At the AM05 level, ordered Zr0.75Ti0.25Si in Pm (remark: doubtful: it includes the strain energy of another functional's geometry) shows a ΔEf of -0.98 eV atom⁻¹. According to r2SCAN, rock-salt scandium monoselenide (+1.5% biaxial strain in the (110) plane, other dimensions held) has a wavenumber of the lowest-lying optical phonon at the Brillouin zone centre (negative if imaginary) of 214.8 cm^-1.